| Compound | Symmetry | Theory | Remark | ΔE_mix vs. P21/m GeSi2N4 and P21/m GeHf2N4 [meV atom⁻¹] |
|---|---|---|---|---|
| GeHfSiN4 | No. 11 | PET-MAD-S 1.6+D3(BJ) (machine-learned potential) | doubtful: the cell and its end members may not have kept one structure | 57.05 |